| Compound | Space group | Case | Functional | Remark | Result |
|---|---|---|---|---|---|
| Ti<sub>2</sub>In<sub>2</sub>N | R-3m | neutral In<sub>Ti</sub> defect, calculated in a cell of 35 atoms | DFT-PBEsol | - | density of states within about 0.4 eV of the Fermi level 0.459 states/eV per atom |
| LaBiIn<sub>2</sub>O<sub>6</sub> | Pmn2<sub>1</sub> | - | DFT-PBEsol | - | energy of mixing from BiInO3 and LaInO3 in the Pnma structure 3.384 meV/atom |
| ordered Mg<sub>0.2</sub>Cd<sub>0.2</sub>Zn<sub>0.6</sub>Te | Imm2 | (100) facet, 8.8 Å slab | DFT-HSE06 | - | electron affinity 3.25 eV |
| In<sub>3</sub>SbS<sub>6</sub> | P2<sub>1</sub>/m | (010) facet, 3.8 Å slab | DFT-HSE06 | doubtful: it includes the strain energy of another functional's geometry | surface energy 0.20 J/m² |
| K<sub>3</sub>AuSn<sub>4</sub> | Pmmn | neutral V<sub>Sn</sub> defect (site 2 of 2), relative to the pure elements, supercell of 32 atoms | MACE-MPA-0+D3(BJ) (machine-learned potential) | doubtful: it relaxed to a cell whose proportions differ from the given one's by over 8% | formation energy 1.13 eV |
| Ir<sub>4</sub>Zn<sub>3</sub>Si | I4/mmm | neutral Ir<sub>Zn</sub> defect (14-fold site), relative to the pure elements, supercell of 32 atoms | DFT-r2SCAN | doubtful | formation energy 1.84 eV |
| Pt<sub>4</sub>AuCu | P4/mmm | - | DFT-PBEsol | - | volume 14.8 Å³ per atom |
| ScNiAl<sub>4</sub> | P2<sub>1</sub>/m | - | r²SCAN+rVV10 | - | formation energy -0.53 eV per atom |
| TiWCr2N2 | P4mm | (110) surface, 4.1 Å film | DFT-HSE06 | - | density of states within about 0.2 eV of the Fermi level 0.354 states/eV per atom |
| LaScZn<sub>2</sub> | P4/mmm | (110) facet, 7.3 Å slab | DFT-HSE06 | - | density of states within about 0.2 eV of the Fermi level 0.670 states/eV per atom |
| BaCaSnAsP | Cmc2<sub>1</sub> | - | MACE-MPA-0 (machine-learned potential) | - | bulk modulus 35 GPa |
| GaAl2N2P | P3m1 | (11-20) surface, 10.0 Å film | DFT (LDA) | doubtful: it includes the strain energy of another functional's geometry | surface energy 0.85 J/m² |
| ScAgTe2 | R3m | (11-20) surface, 8.4 Å film | DFT-HSE06 | - | mean distance to the nearest neighbour 2.782 Å; distance between the film's outermost nuclei 6.974 Å; shortest distance between two atoms 2.751 Å |
| Nb<sub>2</sub>IrAl<sub>3</sub> | P6<sub>3</sub>/mmc | (10-10) facet, 4.5 Å slab | DFT-r2SCAN | doubtful | density of states within about 0.2 eV of the Fermi level 1.130 states/eV per atom |
| Pd<sub>4</sub>Te | P-42<sub>1</sub>c | - | DFT-r2SCAN | - | volume 17.2 Å³ per atom |
| LaGaAl<sub>2</sub>O<sub>6</sub> | P-1 | - | MACE-MPA-0+D3(BJ) (machine-learned potential) | - | bulk modulus 128 GPa |